Simulation summary

formula	space group	functional	mean bond length at the Sr site for 18-fold coordination [Å]
BaSr2Au3Zn6Ga3	Fmm2	r²SCAN	3.498
BaSr3Pt8Ge2Sb6	Fmm2	r²SCAN	3.566
Ba3SrPt8Ge2Sb6	Fmm2, no. 42	r²SCAN	3.575
BaSrPdAg3Ga4	I212121, no. 24	r²SCAN	3.550